- zinc-blende AlAs (F-43m), Si_As, on 1 of 27 sublattice sites: DFT (PBE) energy of substitution 2.10 eV
- GaAlP2 (P-4m2), In_Al, on 1 of 8 sublattice sites: MACE-MPA-0+D3(BJ) (machine-learned potential) energy of substitution 0.99 eV